{"compound": "magnesium orthosilicate", "space_group": "Cmc2_1", "system": "external pressure of 20 GPa", "method": "MS1", "calculated band gap [eV]": 6.49, "measured": "Mg2SiO4 (forsterite, Pnma) at ambient pressure: band gap = 8.7 eV (300 K, normal-incidence specular reflectance)"}
{"compound": "BaMg2SbBi", "space_group": "Cm", "method": "LDA (VWN)", "calculated band gap [eV]": 0.74}
{"compound": "InFeF6", "space_group": "P-1", "system": "-1.5% uniaxial strain along [11-20], other dimensions held", "method": "PBEsol0", "calculated band gap [eV]": 5.84}
{"compound": "Cd2 Ge1 Se4", "space_group": "I-42m", "method": "r2SCAN", "calculated band gap [eV]": 1.78}
{"compound": "ordered LiMg0.5Cd0.5P", "space_group": "P-4m2", "method": "LDA", "calculated band gap [eV]": 1.30}
{"compound": "Ag2 Ge1 Hg1 S1 Se3", "space_group": "Cm", "method": "HSE06", "calculated band gap [eV]": 0.77}
{"compound": "B19 TiPd", "space_group": "Pmma", "system": "+1.2% biaxial strain in the (100) plane", "method": "HSE12", "calculated band gap [eV]": 0.00}
{"compound": "BeMg2Zn2Te5", "space_group": "R3m", "method": "PBEsol", "calculated band gap [eV]": 1.61}
{"compound": "Sr2CdPbS4", "space_group": "P2/m", "method": "HSE06", "calculated band gap [eV]": 2.27}
{"compound": "Mn2SnSe4", "space_group": "Cmmm", "system": "on the lattice of Mn2SnS4", "method": "AM05", "calculated band gap [eV]": 0.00}
{"compound": "ordered Cd0.4Zn0.6Se", "space_group": "R3m", "method": "HSE06", "calculated band gap [eV]": 1.75}
{"compound": "Ge2 Mo5 Ti1", "space_group": "P-4m2", "method": "PBEsol", "calculated band gap [eV]": 0.00}